Calculated properties

formula & space group & system & method & remark & result & expt. \\
\hline
ZrTaSe2Te2 & P2/m, monoclinic & - & GGA-PBE & - & density of states within about 0.4 eV of the Fermi level 0.482 states/eV per atom & - \\
Sc3BIn & R-3m, rhombohedral & C incorporated on the B sublattice (CB), 1/7 substitution & GGA-PBE & doubtful & density of states within about 0.4 eV of the Fermi level 0.765 states/eV per atom & - \\
Mg3Zn2O5 & C2/m & (100) surface, 8.7 Å film & GGA-PBE & - & theoretical band gap 0.24 eV & - \\
CaFCl & - & neutral vacant F site (VF) (site 1 of 3) in a sheet, vs. pure elements, 36 atoms/cell & SevenNet-l3i5 (machine-learned potential) & - & formation energy 4.46 eV & - \\
MgZnO2 & P4/mmm, tetragonal & - & mBJ & - & theoretical widest gap near the Fermi level 3.409 eV; theoretical gap between filled and empty levels 3.409 eV & Mg0.5Zn0.5O (alloy): band gap 4.5 eV (film, metastable solid solution) \\
SiMo4Ge7 & Pm, monoclinic & Al incorporated on the Ge sublattice (AlGe) (site 6 of 7), doped with 14.3% aluminum & rSCAN & - & density of states within about 0.4 eV of the Fermi level 0.272 states/eV per atom & - \\
Sn3Si(110) slab & I-42d, tetragonal & film thickness 5.6 Å & LDA & doubtful: it includes the strain energy of another functional's geometry & surface energy 0.49 J/m2 & - \\
monoclinic ZrO2 & P21/c & neutral O vacancy (3-fold site), 24-atom cell & GGA-PBE & - & mean outward shift of the defect site's first shell of neighbours -0.001 Å; largest shift of a host atom 0.089 Å & - \\
β-Ag2Te(010) slab & - & film thickness 4.4 Å & revPBE & doubtful: it includes the strain energy of another functional's geometry & surface energy 0.20 J/m2 & - \\
Pt2GeSi & P2_1/m, monoclinic & - & SevenNet-0 (machine-learned potential) & - & volume 16.3 Å³/atom & - \\
Mg5Ge & R32, rhombohedral & - & GGA-PBE & - & formation energy -0.02 eV/atom & - \\
AgCuO4(110) slab & Imma, orthorhombic & film thickness 4.1 Å & GGA-PBEsol & - & density of states within about 0.2 eV of the Fermi level 0.990 states/eV per atom & - \\
Ga3Al3AsP5 & Cm & - & revPBE+D3(BJ) & - & theoretical band gap 1.61 eV & - \\
KGaF4 & I-4m2, tetragonal & In incorporated on the Ga sublattice (InGa), 1/5 substitution & r²SCAN & doubtful & substitution energy 0.88 eV & - \\
B2 RuAl & Pm-3m & V substituting for Al, 1 in 16 & GGA-PBE & - & density of states within about 0.4 eV of the Fermi level 0.692 states/eV per atom & - \\
rutile-type NiF2(001) slab & - & film thickness 6.1 Å & MACE-MPA-0 (machine-learned potential) & - & surface energy 1.32 J/m2 & - \\